Simulation summary

* InZr<sub>5</sub> (No. 65): DFT (r2SCAN) calculated bandgap 0.00 eV
* GeMg<sub>4</sub>Rh<sub>5</sub> (No. 123), (110) surface, 8.6 Å slab: hybrid DFT (HSE06) work function φ 4.34 eV